Simulation summary

At the RPBE level, W self-diffusion along the Σ9 (221)[1-10] symmetric tilt grain boundary in bcc W (remark: the same calculation in r2SCAN missed its lab check; may depend on the cell's width) shows a tungsten self-interstitial migration barrier, [1-10] direction of 2.19 eV and a tungsten self-interstitial migration barrier, [11-4] direction of 2.19 eV.